Calculated properties

NiAs-type cobaltous sulfide by PBE -> volumetric mass density 6.07 g/cc, signed distance to the hull of all other phases (positive above) 196 meV atom⁻¹, cohesive energy E_c 4.32 eV per atom, total DOS at the Fermi energy 0.83 per eV per atom; vs observed: density = 5.45 g/cm³ (sulfur-rich CoS1+x, x = 0.04-0.13), cohesive energy = 4.1 eV per atom